DFT results

germanium (Ge) (space group Fd-3m), Ge primary knock-on atom (PKA), bonded to 4 Ge, 144-atom cell at 0 K, kicked about 3° off [100], 52° from pointing at a bonded neighbour, on a line that passes 1.9 Å from the Ge atom 1.5 Å ahead, one trajectory after a recoil of 17.2 eV
functional: r2SCAN molecular dynamics
number of germanium vacancies remaining: 1
residual misplaced atom count (interstitial, shifted or anti-site): 1
number of replacement atoms (excluding antisites): 2
final distance of the primary recoil atom from its original lattice site: 5.5 Å

gas-phase dissociative ionization e⁻ + AlMe2(NHMe) → AlMe(NHMe) + CH3⁺ + 2 e⁻
functional: B2GP-PLYP-D3(BJ)//ωB97X-D3(BJ)
remark: not checked against measurements
thermochemical threshold at 0 K: 13.26 eV